First-principles data

According to r2SCAN molecular dynamics, the recoil ejection of O from the surface of O-substituted TiN(100) (1.4 O per nm² on N sites), initially bare (O atom 0.14 Å below the topmost atom, with 5 O-Ti bonds to the surface, recoil along the outward surface normal, 0.71 nm² cell, 0 K) (remark: not checked against measurements) has an outward kinetic energy left to the O once it has escaped (estimated after a recoil of 8.929 eV) of 0.02 eV, an outward kinetic energy left to the O once it has escaped (estimated after a recoil of 9.42 eV) of 0.59 eV and an outward kinetic energy left to the O once it has escaped (estimated after a recoil of 11.47 eV) of 2.67 eV.
At the r2SCAN molecular dynamics level, the recoil ejection of O from the surface of monoclinic-phase HfO₂(-111) without adsorbates (θ = 50° from the outward normal, φ random over open azimuths, highest atom O with 2 O-Hf surface bonds, 1.31 nm² cell, T = 0 K) (remark: not checked against measurements) shows an outward kinetic energy left to the O once it has escaped (estimated after a recoil of 16.11 eV) of 0.01 eV, an outward kinetic energy left to the O once it has escaped (estimated after a recoil of 17 eV) of 0.35 eV, an outward kinetic energy left to the O once it has escaped (estimated after a recoil of 18.68 eV) of 0.94 eV and an outward kinetic energy left to the O once it has escaped (estimated after a recoil of 21.92 eV) of 2.38 eV.
At the r2SCAN molecular dynamics level, the recoil ejection of O from the surface of bare wz-ZnO(10-10) (θ = 50° from the outward normal, φ random over open azimuths, highest atom O with 3 O-Zn surface bonds, 1.34 nm² cell, T = 0 K) (remark: not checked against measurements) shows an outward kinetic energy left to the O once it has escaped (estimated after a recoil of 10.76 eV) of 0.62 eV and an outward kinetic energy left to the O once it has escaped (estimated after a recoil of 14.08 eV) of 2.16 eV.